Computed values

- CoNi₂Ta, slab cut parallel to the (100) plane, thickness ≈ 7 Å, Ru substituted for the outermost Co: GGA-PBEsol work function 4.68 eV
- AsMo₂P (P6̄m2), neutral Mo_As center, supercell size: 36 atoms, reference: pure elements: r²SCAN formation energy 3.84 eV
- SSe₅Sn₂Ta (Cm), 2D sheet, 2-layer-thick film: r2SCAN+D3(BJ) (remark: doubtful) work function 5.35 eV
- Au₂PdZn₂ (R3̄m): HISS calculated band gap 0.00 eV
- AlAs₂In₃P₂ (Amm2): r²SCAN lattice constant a 4.159 Å, lattice constant b 8.355 Å, lattice constant c 11.80 Å
- B₂O₅SrZn (C2), neutral Vac_O center (site 3 of 3), 27-site supercell: DD-r2SCANH calculated widest gap near the Fermi level 6.181 eV, calculated gap between filled and empty levels 6.181 eV
- Hf₄NbS₁₀ (C2/m): rev-vdW-DF2 density of states within about 0.4 eV of the Fermi level 0.279 states/eV per atom
- V5IrGa2 (I4/mmm): r2SCAN+rVV10 density of states within about 0.4 eV of the Fermi level 1.059 states/eV per atom
- HfNbS₈Sn₂ (P3m1), Te_S center (site 7 of 8), 1/24 substitution: r2SCAN+D3(BJ) lattice constant a 3.608 Å, lattice constant c 24.08 Å, mean distance from the doped site to its 3 nearest neighbours 2.840 Å, change in volume per atom 2.345 %
- Co₃GaZr₈ (P422): r²SCAN bulk modulus 119 GPa
- CaGa₆Pd₄ (P6̄m2), Ni_Pd center (9-fold site), 1/12 substitution: r²SCAN lattice constant a 7.308 Å, lattice constant c 3.986 Å, mean distance from the doped site to its 9 nearest neighbours 2.500 Å, change in volume per atom -1.397 %
- Cu₃InO₆ (C2/m), Hg_Cu center (4-fold site), 1/9 substitution: GGA-PBEsol (remark: doubtful: two programs disagree under PBEsol) net spin moment of the cell 0.977 μB, largest spin moment on one atom 0.384 μB
- AgSn₅ (Cmmm), (010) slab, 14.7 Å thick layer: r²SCAN work function 4.26 eV
- Ba₂Ge₂RhRu (P4̄m2), Ni_Rh center, 1/4 substitution: PET-OMat-S (machine-learned potential) substitution energy 0.83 eV
- Al₂Ba₂Zn (Immm), (010) slab, 13.7 Å thick layer: EV93 work function 2.80 eV
- Sc2Ir6B (Fm-3m): r2SCAN+SOC volume 14.3 Å³/atom
- CLa₅S₄ (I4/m), (110) slab, 19.3 Å thick layer: vdW-DF2 calculated band gap 0.00 eV
- Br₂O₂Pb₄S (C2/m): SevenNet-0 (machine-learned potential) formation energy -1.03 eV/atom
- HgGa4As4S (R3m), (11-20) surface, 8.0 Å film: HSE calculated smallest direct gap 1.999 eV
- Cs₂F₆Pb (P3̄m1), (112̄0) slab, 9.6 Å thick layer: PET-MAD-S 1.6+D3(BJ) (machine-learned potential) surface energy 0.43 J/m2
- Br₄CaTl₂ (P1̄), neutral Vac_Br center (2-fold site), 35-site supercell: HSE calculated widest gap near the Fermi level 2.892 eV, calculated gap between filled and empty levels 0.834 eV, net spin moment of the cell 1 μB, largest spin moment on one atom 0.168 μB
- CsF₆Pt, slab cut parallel to the (112̄0) plane, thickness ≈ 8 Å, indices referred to the ordered cell, Cl substituted for the outermost F: HISS+SOC calculated band gap 0.00 eV
- Li3H3N2 (Pm): DD-r2SCANH calculated widest gap near the Fermi level 4.699 eV, calculated gap between filled and empty levels 4.699 eV
- BaAu2InSn (P4/nmm), (110) surface, 4.9 Å film: HSE density of states within about 0.2 eV of the Fermi level 0.484 states/eV per atom